With r2SCAN+rVV10, we obtain for a random substitutional alloy of (Bi$_x$Ga$_{1-x}$)$_2$Te$_3$ (x = 0.7335) [R$\bar{3}$m, No. 166] (remark: The cell didn't keep the structure that is given, since its atoms moved up to 1.1 Å from their sites, so its values are those of a distorted form) a heat of mixing of 4.2 meV atom⁻¹, an enthalpic interaction parameter of 0.054 eV per shared site, a crystal density of 7.01 g/cc and a deviation from Vegard's law, (V − V$_{Vegard}$)/V$_{Vegard}$ of 5.6 %. With r2SCAN+U, we obtain for a random substitutional alloy of Ni$_2$Si$_{0.125}$Ge$_{0.875}$O$_4$ [Fd$\bar{3}$m, No. 227] a heat of mixing of 0.8 meV atom⁻¹, an enthalpic interaction parameter of 0.053 eV per shared site, a net spin moment m$_s$ of 0.00 μB/atom, a crystal density of 5.95 g/cc and a deviation from Vegard's law, (V − V$_{Vegard}$)/V$_{Vegard}$ of 0.0 %. Calculations on a random alloy of ZnSnSb1.792As0.208 [I-42d] with r2SCAN+rVV10 yield a heat of mixing of 6.3 meV atom⁻¹, an enthalpic interaction parameter of 0.134 eV per shared site, a crystal density of 5.71 g/cc and a deviation from Vegard's law, (V − V$_{Vegard}$)/V$_{Vegard}$ of 0.0 %. With DFT (r2SCAN), we obtain for a random substitutional alloy of LaCu$_x$Rh$_{1-x}$Ge$_2$ (x = 0.5) [Cmcm, No. 63] a heat of mixing of -4.2 meV atom⁻¹, an enthalpic interaction parameter of -0.068 eV per shared site, a crystal density of 7.48 g/cc and a deviation from Vegard's law, (V − V$_{Vegard}$)/V$_{Vegard}$ of -0.1 %. With r2SCAN+U, we obtain for a random alloy of NiZnP2O7 [C2/m] a heat of mixing of -3.6 meV atom⁻¹, an enthalpic interaction parameter of -0.079 eV per shared site, a net spin moment m$_s$ of 0.00 μB/atom, a crystal density of 4.18 g/cc and a deviation from Vegard's law, (V − V$_{Vegard}$)/V$_{Vegard}$ of 1.2 %. With r2SCAN+U, we obtain for a random substitutional alloy of Ca$_x$Sr$_{1-x}$Ni$_4$O$_8$ (x = 0.5) [R$\bar{3}$m, No. 166] a heat of mixing of 2.5 meV atom⁻¹, an enthalpic interaction parameter of 0.130 eV per shared site, a net spin moment m$_s$ of 0.00 μB/atom, a crystal density of 4.41 g/cc and a deviation from Vegard's law, (V − V$_{Vegard}$)/V$_{Vegard}$ of 0.0 %. Calculations on a random substitutional alloy of Ta$_{1.25}$V$_{3.75}$Ge$_3$ [I4/mcm, No. 140] with DFT (r2SCAN) yield a heat of mixing of 22.4 meV atom⁻¹, an enthalpic interaction parameter of 0.191 eV per shared site, a net spin moment m$_s$ of 0.00 μB/atom, a crystal density of 9.04 g/cc and a deviation from Vegard's law, (V − V$_{Vegard}$)/V$_{Vegard}$ of 0.7 %. With DFT (r2SCAN), we obtain for a random substitutional alloy of (Co$_x$Rh$_{1-x}$)$_2$MnAl (x = 0.75) [Fm$\bar{3}$m, No. 225] a heat of mixing of 16.2 meV atom⁻¹, an enthalpic interaction parameter of 0.173 eV per shared site, a net spin moment m$_s$ of 1.06 μB/atom, a crystal density of 7.68 g/cc and a deviation from Vegard's law, (V − V$_{Vegard}$)/V$_{Vegard}$ of 0.9 %.